First-principles data

Within rev-vdW-DF2//r2SCAN+rVV10, the reaction H* → H(g) (desorption of a radical) at a surface In atom on H-covered InN(0001) surface (H on three top atoms in four, 1.30 nm² cell) (remark: not checked against measurements) is found to have a desorption energy of 2.50 eV.